First-principles data

- h-BN, H–H defect pair (H_i–H_i), at the measured lattice, charge +1, spin 1/2, about Cs symmetry, nucleus: B with 3 N at 1.43 to 1.46 Å, 2.95 Å from the atom with the most spin, mean of 2 alike: r2SCAN on HSE06 geometries (remark: this charge is never the stable one; in a test radical the isotropic part was over 25% off the all-electron value) isotropic ¹¹B hyperfine coupling a -4.52 MHz, axial ¹¹B hyperfine coupling b (A∥ = a + 2b) -0.87 MHz